| compound | symmetry | case | method | result | experiment |
|---|---|---|---|---|---|
| O₂SnZn | P4mm, #99 | at 1.5 gigapascals | r2SCAN+D3(BJ) | a 3.853 angstrom; c 12.91 angstrom; volumetric mass density 5.616 g cm⁻³; average nearest-neighbor distance 2.088 angstrom; shortest center-to-vertex distance in the Sn coordination polyhedron 2.201 angstrom; largest Sn–ligand distance in the first coordination shell 2.240 angstrom | - |
| ZrTiO4 | P-4m2 | - | DFT-PBE | a 3.510 angstrom; c 5.270 angstrom; volumetric mass density 5.195 g cm⁻³; average nearest-neighbor distance 1.987 angstrom | ZrTiO4 (orthorhombic, Pbcn): density = 5.15 g/cm³ (theoretical density from unit cell) |
| PtNiSi2 | Pmn21 | -1% uniaxial strain along [010] | DFT-PBEsol | a 3.497 angstrom; b-axis lattice constant 5.306 angstrom; c 5.782 angstrom; volumetric mass density 9.595 g cm⁻³; average nearest-neighbor distance 2.344 angstrom; shortest center-to-vertex distance in the Pt coordination polyhedron 2.339 angstrom | - |
| cubic strontium difluoride | - | - | DFT-PBE | a 5.864 angstrom; volumetric mass density 4.137 g cm⁻³; average nearest-neighbor distance 2.539 angstrom; minimum Sr–neighbor distance d_min 2.539 angstrom | a = 5.794 Å (fluorite type (C1)), density = 4.24 g/cm³ (293 K) |